Simulation summary

We ran r2SCAN on Ac3Ir (Pnma) and found that its heat of formation is -0.48 eV per atom.
When Cu4Te4Ti (P-43m) is calculated with r2SCAN+rVV10, the volume per atom is 23.4 Å³ per atom.
When β-K2SO4-type Cs2SeO4 (Pnma) is calculated with DD-r2SCANH with spin-orbit coupling, the offset of the lowest direct gap above the band gap computed with DD-r²SCANH is 0.02 eV.
We ran r2SCAN on CaSe2Th (R-3m) and found that its heat of formation is -1.94 eV per atom.
When Cl3RbSr (Pnma) is calculated with r2SCAN+rVV10 (remark: without LO-TO splitting), the maximum zone-center phonon frequency (no LO-TO splitting) is 240 cm⁻¹.
When AuNaO8S2 (P21/c) is calculated with HSE06, on the structure from r2SCAN, the electronic contribution to the relative permittivity at the HSE06 level is 2.91.
In experiments on ZnAl2O4 (Fd-3m), the formation enthalpy is -2071 kJ/mol (298 K). When ZnAl2O4 spinel (Fd-3m) is calculated with HSE06, the heat of formation is -2.76 eV per atom.
We ran r2SCAN on ordered Zr0.5Ti0.5Nb4 (P4/mmm) and found that its heat of formation is 0.05 eV per atom.